Crystal	Symmetry	Case	Theory	Remark	Heat of solution without zero-point correction [eV]
Zr	P6$_{3}$/mmc, #194	B$_{i}$, B at the most stable site, with 6 Zr neighbors, α-rhombohedral boron reference	r2SCAN	this method missed its lab check on heats of solution	-0.63